We ran HSE06 on r2SCAN geometries on a recoiling Al atom in aluminum oxide (corundum-type, single 42.8 eV recoil event in a cell of 190 atoms at 0 K, primary knock-on atom bonded to 6 O, launched ~3° off [11-20] and 29° off the vector to a bonded neighbour, aimed to miss the Al atom 4.8 Å ahead by 0.2 Å) (remark: not checked against measurements) and found that its potential energy over the perfect crystal's (at the trajectory's highest frame) is 27.33 eV.
We ran r2SCAN molecular dynamics on a recoiling Si atom in cubic silicon (Fd-3m, cubic) (E_PKA = 17.2 eV, one run, T = 0 K, 144 atoms, CN = 4 (Si), initial velocity along [1 0.31 -0.38], 56° off the PKA→bonded neighbor vector, impact parameter b = 0.2 Å to Si 4.5 Å ahead) and found that its potential energy over the perfect crystal's (at 38.88 fs) is 11.09 eV, its potential energy over the perfect crystal's (at 55.01 fs) is 11.45 eV and its potential energy over the perfect crystal's (at 84.07 fs) is 14.65 eV.